Computed values

Compound; Space group; Case; Method; Remark; Result; measured
Cu2S; No. 224; -; GGA-PBEsol; -; calculated Eg 1.34 eV; Cu2S (P21/c): band gap 1.2 eV (p-type)
Al2PAs; No. 160; -; rSCAN; -; hole effective mass (harmonic mean over directions) 0.304 m₀; -
Sn3Si4C3Ge4; No. 160; -; LDA; doubtful: it includes the strain energy of another functional's geometry; ΔEf 0.39 eV atom⁻¹; -
Co7Nb6 μ phase; -; (0001) in-plane biaxial strain of +3%; GGA-PBEsol; -; "DOS within ~0.4 eV of EF 1.234 states/eV per atom; electron spin polarization in an energy window around EF -7.47 %; maximum atom-resolved spin moment 1.137 μ_B; total energy per atom referenced to zero strain 28.10 meV atom⁻¹; mean in-plane stress σ∥ (positive = tensile) 11.19 GPa"; -